4H-CSi, nearest-neighbor Mg$_{\mathrm{Si}}$–Si$_{\mathrm{C}}$ pair, 4H polytype, charge -1, spin 1/2, on the quasi-cubic site of C and the quasi-cubic site of Si, about C3v symmetry, nucleus: Si with 3 Si at 2.17 Å and 1 Mg at 2.40 Å, part of the defect and with the most spin
functional: r2SCAN on HSE06 geometries
net unpaired spin inside the atomic Voronoi polyhedron: 0.439 electrons

monoclinic HfO$_2$, nearest-neighbor Sn$_{\mathrm{Hf}}$–Zr$_{\mathrm{Hf}}$ pair, charge -1, spin 1/2, about C1 symmetry, nucleus: Sn with 6 O at 2.07 to 2.36 Å, part of the defect and with the most spin
functional: PBEsol on HSE06 geometries
remark: this charge is never the stable one
net unpaired spin inside the atomic Voronoi polyhedron: 0.352 electrons

A-La$_2$O$_3$, nearest-neighbor Al$_{\mathrm{La}}$–N$_{\mathrm{O}}$ pair, charge 0, spin 1/2, on the O site with 6 La at a mean 2.73 Å, about Cs symmetry, nucleus: La with 6 O at 2.39 to 2.74 Å and 1 N at 2.43 Å, 2.43 Å from the atom with the most spin
functional: PBEsol on HSE06 geometries
remark: this charge is never the stable one
net unpaired spin inside the atomic Voronoi polyhedron: 0.062 electrons